Calculations on Pa2NpO7 [#166] with DFT-r2SCAN yield a site-projected magnetic moment of Np of 2.64 μ_B.
With DFT-r2SCAN, we obtain for Ba2ZnF7 [C2/c] a site-projected magnetic moment of Zn of 0.18 μ_B.
Calculations on PdP3O9 [#9] with DFT-r2SCAN yield a site-projected magnetic moment of Pd of 0.61 μ_B.
Calculations on LaRhPdSnSb [#129] with DFT-r2SCAN yield a site-projected magnetic moment of Rh of 0.39 μ_B.
Calculations on Na4FeAl3O8 [#1] with r2SCAN+U yield a site-projected magnetic moment of Fe of 3.79 μ_B.
With DFT-r2SCAN, we obtain for MoPd12Au3 [#123] a site-projected magnetic moment of Mo of -0.31 μ_B.
With DFT-r2SCAN, we obtain for CsBa(O2)2 [#141] a site-projected magnetic moment of O of 0.18 μ_B.
With DFT-r2SCAN, we obtain for YbPu(PO4)2 [#5] a site-projected magnetic moment of Yb of -0.68 μ_B and a site-projected magnetic moment of Pu of 4.26 μ_B.